Calculated properties

1. Lu2OH2I2 (R3m): HSE06 theoretical electronic band gap 3.00 eV
2. tricalcium uranate (P2_1/c): HSE06 theoretical electronic band gap 4.07 eV